Q: What does PET-MAD-S 1.6 (machine-learned potential) give for monoclinic ordered ScTe0.125Se0.875 (C2/m)?
A: The shear sound speed (polycrystalline) is 3.058 km s⁻¹ and the θ_D from elastic constants is 366.9 K.

Q: What does hybrid DFT (HSE06) give for neutral antisite Ge on the Pt sublattice in rhombohedral barium platinum gallium germanide (Ba2Pt6GaGe) (R-3m) (30-atom host supercell, chemical potentials taken from the elemental phases) (remark: doubtful: it includes the strain energy of another functional's geometry)?
A: The formation energy E_f is 0.89 eV.

Q: What does DFT (PBEsol) give for a (101) slab of tetragonal manganese boride (Mn2B) (I4/mcm) (4.7 Å thick) (remark: doubtful)?
A: The DOS within ~0.2 eV of E_F is 0.739 states/eV per atom, the spin polarization near the Fermi level is -6.29 % and the highest spin moment of any atom is 2.696 Bohr magnetons.

Task: estimate the DFT (r2SCAN) result for a (111) slab of cubic Zr-Sn compound Zr3Sn (Pm-3m) (15.3 Å thick).
Answer: average nearest-neighbour interatomic distance 3.097 Å, slab thickness between the outermost nuclei 13.25 Å and separation of the closest pair of atoms 3.058 Å

Task: estimate the DFT (r2SCAN) result for the neutral Pt vacancy (site 3 of 4) in tetragonal Hf-Pt-Ga compound Hf2Pt9Ga (P4/mmm) (24-atom host supercell, chemical potentials taken from the elemental phases).
Answer: formation energy E_f 2.22 eV

Task: estimate the hybrid DFT (HSE06) result for a (010) slab of monoclinic hafnium titanium germanide (Hf2Ti3Ge4) (P2_1/c) (10.3 Å thick).
Answer: WF 3.36 eV

Task: estimate the PET-OMat-S (machine-learned potential) result for tetragonal titanium manganese telluride (TiMnTe8) (P422).
Answer: B_0 22 GPa

Task: estimate the DFT (r2SCAN) result for the neutral Rh vacancy (site 2 of 4) in orthorhombic rhodium copper boride (Rh4Cu2B3) (Amm2) (periodic cell with 36 atoms).
Answer: mean outward displacement of first-shell atoms from the defect site 0.000 Å and greatest distance moved by any host atom 0.100 Å

Task: estimate the DFT (PBEsol) result for a neutral Mn vacancy in orthorhombic MnNiGe (Pnma) (24-atom cell, from the pure elements).
Answer: formation energy E_f 1.06 eV

Task: estimate the r²SCAN0 result for P on the O site (site 3 of 3) in monoclinic magnesium yttrium hafnium oxide (MgY2HfO6) (P2_1/c) (on 1 of 24 sublattice sites).
Answer: theoretical HOMO-LUMO gap 2.849 eV, total spin magnetic moment of the cell 1 Bohr magnetons and highest spin moment of any atom 0.476 Bohr magnetons

Task: estimate the DFT (LDA) result for a (110) slab of tetragonal Ti-W-Al compound Ti2WAl (P4/mmm) (9.1 Å thick) (remark: doubtful: it includes the strain energy of another functional's geometry).
Answer: surface energy σ 2.48 J/m²

Q: What does DFT (r2SCAN) give for a (111) slab of cubic titanium indium oxide (Ti6In2O) (Fm-3m) (9.5 Å thick)?
A: The surface energy σ is 2.03 J/m².

Q: What does hybrid DFT (HSE06) give for As on the Se site in a sheet of HgTeSe2 (on 1 of 24 sublattice sites)?
A: The ionization energy is 5.87 eV.

Task: estimate the DFT (PBEsol) result for tetragonal Sr-Ca-Au compound SrCa2Au3 (P4/mmm) (remark: without LO-TO splitting).
Answer: highest optical phonon frequency at Γ 200 1/cm

Q: What does mTASK give for the (001) surface of Cs2PdH2 (Pnnm) (8.1 Å film)?
A: The ionization energy is 2.34 eV.

Q: What does DFT (PBEsol) give for the neutral Cu vacancy in cubic gadolinium copper antimonide (Gd3Cu3Sb4) (I-43d) (40-atom host supercell, chemical potentials taken from the elemental phases)?
A: The formation energy E_f is 0.50 eV.

Task: estimate the DFT (r2SCAN) result for a neutral Ag-on-Al antisite in Ag2GaAlSe4 (I-4) (32-atom cell).
Answer: mean outward displacement of first-shell atoms from the defect site 0.163 Å and greatest distance moved by any host atom 0.171 Å

Task: estimate the DFT (r2SCAN) result for the (001) surface of Ir2Co5 (C2/m) (5.6 Å film).
Answer: average nearest-neighbour interatomic distance 2.428 Å, slab thickness between the outermost nuclei 4.451 Å and separation of the closest pair of atoms 2.364 Å

Task: estimate the DFT (PBEsol) result for a (110)-oriented slab of V-Pt-Zn compound VPt3Zn2 (~8 Å slab cut parallel to the {110} planes of the tetragonal parent structure).
Answer: a 3.911 Å, cell parameter along the b axis 10.93 Å, average nearest-neighbour interatomic distance 2.598 Å and vertical distance between the top and bottom atoms 6.252 Å

Task: estimate the PBEsol+D3(BJ) result for I on the Se site in tetragonal magnesium copper gallium selenide (Mg2CuGaSe4) (I-42m) (on 1 of 20 sublattice sites) (remark: doubtful: the moment doesn't fit the electron count, so bands are partly filled on this k-mesh).
Answer: total spin magnetic moment of the cell 0.889 Bohr magnetons and highest spin moment of any atom 0.247 Bohr magnetons

Q: What does WC give for the (001) surface of Ba2GeO4 (I4/mmm) (6.5 Å film)?
A: The ionization energy is 2.58 eV.

Task: estimate the DFT (PBEsol) result for tetragonal Mg-Ag-Al-Ga compound Mg8Ag6AlGa (I4/mmm).
Answer: formation energy per atom -0.19 eV/atom

Task: estimate the DFT (r2SCAN) result for the (11-20) surface of Ca2BiS (R-3m) (6.0 Å film).
Answer: surface energy σ 0.76 J/m²

Q: What does BLYP give for the (100) surface of Ga2BAs2Sb (Imm2) (9.7 Å film)?
A: The theoretical E_g^dir is 0.928 eV.

Task: estimate the DFT (PBEsol) result for the neutral Zn vacancy in cubic Zr-Mo-Zn compound ZrMoZn4 (F-43m) (24-atom host supercell, chemical potentials taken from the elemental phases).
Answer: formation energy E_f 2.00 eV

Q: What does hybrid DFT (HSE06) give for Si on the Sb site (site 2 of 4) in monoclinic Ga5AlAs2Sb4 (Pm) (dopant: Si, 12.5%)?
A: The theoretical widest DOS gap near the Fermi level E_F is 0.554 eV and the theoretical HOMO-LUMO gap is 0.000 eV.

Task: estimate the r²SCAN-L result for neutral antisite Te on the W sublattice (site 1 of 2) in orthorhombic tungsten titanium molybdenum telluride (W2TiMoTe8) (Pmm2) (periodic cell with 24 atoms).
Answer: DOS within ~0.4 eV of E_F 0.580 states/eV per atom

Task: estimate the DFT (r2SCAN) result for Ga on the Pd site in tetragonal Ta-Pd compound TaPd (P4/nmm) (on 1 of 16 sublattice sites).
Answer: substitution energy E_sub 0.55 eV

Q: What does DFT (PBEsol) give for trigonal Y2SSeH2 (P-3m1)?
A: The formation energy per atom is -1.57 eV/atom.

Q: What does hybrid DFT (HSE06) give for Cl on the Se site in monoclinic Cd2HgSeTe2 (Cm) (on 1 of 6 sublattice sites)?
A: The theoretical widest DOS gap near the Fermi level E_F is 0.774 eV and the theoretical HOMO-LUMO gap is 0.000 eV.

Q: What does DFT (r2SCAN) give for neutral antisite Zr on the Ti sublattice (site 2 of 3) in tetragonal ordered Zr0.25Ti0.75Fe (P4/mmm) (periodic cell with 32 atoms)?
A: The mean outward displacement of first-shell atoms from the defect site is 0.044 Å and the greatest distance moved by any host atom is 0.044 Å.

Q: What does r²SCAN+SOC give for hexagonal Ca-Mg-Zn compound CaMg6Zn6 (P6/mmm)?
A: The DOS within ~0.4 eV of E_F is 0.293 states/eV per atom.